- rock-salt SnSe, (110)-oriented surface, 18.9 Å thick film: PBE (remark: doubtful) work function φ 4.16 eV; vs experimental value: SnSe (Pnma): work function 3.9 eV
- trigonal Te (space group No. 152), (0001)-oriented surface, 4.0 Å thick film: PBE work function φ 4.24 eV; vs experimental value: Te (P3121): work function 4.8 eV (photoelectric)
- Rh, film, in (311) orientation,, thickness t ≈ 11 Å: PBE work function φ 4.86 eV
- Ti2Si3Ge (space group C2), (100) surface, 4.2 Å film: PBE work function φ 4.23 eV
- scandium cobalt carbide (Sc3CoC4) (space group No. 71), (100)-oriented surface, 3.4 Å thick film: PW91 work function φ 2.03 eV
- Ti-W compound TiW2 (space group No. 164), (11-20)-oriented surface, 4.4 Å thick film: PBE work function φ 4.57 eV
- InN, (110) film, about 8 Å thick, with Al for the outermost In: RPBE work function φ 4.84 eV
- ZrGa2-type TiAl2, (010)-oriented surface, 18.1 Å thick film: r2SCAN work function φ 4.35 eV
- Co-Cu compound Co2Cu (space group No. 12), (001)-oriented surface, 11.3 Å thick film: LDA work function φ 4.67 eV
- titanium niobium oxide (TiNbO4) (space group No. 65), (100)-oriented surface, 6.6 Å thick film: PBE work function φ 4.71 eV
- ordered W0.5Mo0.5N (space group No. 44), (100)-oriented surface, 7.1 Å thick film: PBEsol work function φ 4.49 eV
- copper chromium sulfide (CuCrS2) (space group No. 160), (11-20)-oriented surface, 6.9 Å thick film: LDA work function φ 4.95 eV